Simulation summary

- FeCl3 (space group P312): r2SCAN+U+rVV10 C11 59.2 GPa, C12 18.6 GPa, C13 3.9 GPa, C33 26.3 GPa, C44 4.8 GPa, C15 0.7 GPa
- TiRh6Ge (space group P4/mmm): r2SCAN C11 428 GPa, C12 115 GPa, C13 197 GPa, C33 357 GPa, C44 161 GPa, C66 47.7 GPa
- Ta2PtTe6 (space group C2/m): r2SCAN+rVV10 C44 28.1 GPa, C55 27.6 GPa, C66 18.4 GPa, C15 8.4 GPa, C25 11.4 GPa, C35 17.7 GPa
- Zr8VSn2 (space group Immm): r2SCAN C44 33.2 GPa, C55 48.5 GPa, C66 51.1 GPa
- InSbS (space group C2/m): r2SCAN+rVV10 C11 30.4 GPa, C12 5.6 GPa, C13 10.9 GPa, C22 74.9 GPa, C23 12.9 GPa, C33 26.3 GPa
- Sc7AsS5 (space group Cmcm): r2SCAN C11 176 GPa, C12 74.0 GPa, C13 58.8 GPa, C22 159 GPa, C23 69.4 GPa, C33 175 GPa
- NaGaOSe (space group Pmc21): r2SCAN (remark: elastically unstable) C44 19.9 GPa, C55 14.5 GPa, C66 -4.9 GPa
- ordered SnAs0.5P0.5 (space group Amm2): r2SCAN C44 20.8 GPa, C55 22.2 GPa, C66 53.8 GPa
- LaAs2 (space group P21/c): r2SCAN+rVV10 C46 -2.0 GPa
- Sc3RuSi3 (space group Pnma): r2SCAN C11 230 GPa, C12 75.8 GPa, C13 80.9 GPa, C22 190 GPa, C23 99.6 GPa, C33 217 GPa
- In3BiTe (space group P21/m): r2SCAN+rVV10 C11 34.8 GPa, C12 17.6 GPa, C13 8.2 GPa, C22 43.3 GPa, C23 15.9 GPa, C33 49.6 GPa
- C12H10N2NiO4 (space group C2/c): r2SCAN+rVV10 C11 21.9 GPa, C12 9.8 GPa, C13 10.2 GPa, C22 14.5 GPa, C23 12.9 GPa, C33 15.1 GPa
- Zn2GaTaN4 (space group Pmn21): r2SCAN C44 65.2 GPa, C55 67.9 GPa, C66 69.1 GPa
- ErNi2P2 (space group I4/mmm): r2SCAN C11 290 GPa, C12 74.3 GPa, C13 118 GPa, C33 273 GPa, C44 115 GPa, C66 64.3 GPa
- Hf2ZrNi4As4 (space group Pm): r2SCAN C11 223 GPa, C12 100 GPa, C13 99.3 GPa, C22 231 GPa, C23 111 GPa, C33 261 GPa
- KTl5Br6 (space group C2/m): r2SCAN+rVV10 C44 15.7 GPa, C55 15.8 GPa, C66 8.9 GPa, C15 -9.5 GPa, C25 9.6 GPa, C35 0.1 GPa